With r²SCAN shifted to the HSE06 gap, we obtain for RbNa₃Cu₂As₂ (space group Pm) a calculated onset above band gap of 0.37 eV, an onset of direct absorption at 10 per μm of 1.89 eV and an efficiency of an ideal solar cell 0.5 μm thick by direct absorption of 21.9 %. Calculations on YZr2Ti2 (space group P4/mbm) with DFT-r2SCAN yield a unscreened plasma energy of free electrons of 3.13 eV, a least unscreened plasma energy over polarisations of 1.91 eV, a lowest plasmon of 15.13 eV, a sunlight absorbed by an opaque piece of 40 %, a daylight through a 10 nm film of 17 % and a width of hyperbolic range of 0.00 eV. With DFT-r2SCAN, we obtain for VNiP2 (space group Pnma) a bulk modulus of 185 GPa. With r²SCAN+rVV10 shifted to the HSE06 gap, we obtain for C₆H₆CaCl₂N₂O (space group Pc) a refractive index at 589 nm (at 24° from a) of 1.54, a refractive index at 589 nm (along b) of 1.79 and a refractive index at 589 nm (at 16° from c) of 1.81. With DFT-r2SCAN, we obtain for SrPt₃In₂ (space group P6/mmm) a states at the Fermi level per eV per atom of its element (Sr 4d) of 0.17, a states at the Fermi level per eV per atom of its element (Pt 5d) of 0.17, a states at the Fermi level per eV per atom of its element (In 5s) of 0.052 and a states at the Fermi level per eV per atom of its element (In 5p) of 0.29. Calculations on SrIrPdIn₂ (space group P4/nmm) with DFT-r2SCAN yield a states at Fermi level with spin-orbit coupling of 0.51 per eV per atom. Calculations on UHfN₂ (space group R3̄m) with DFT-r2SCAN yield a colour CIELAB (L*) of 72, a colour CIELAB (a*) of 4, a colour CIELAB (b*) of 16 and a colour CIELAB (C*) of 17. Calculations on KCeF₅ (space group Immm) with DFT-HSE06 yield a calculated band gap of 5.4 eV.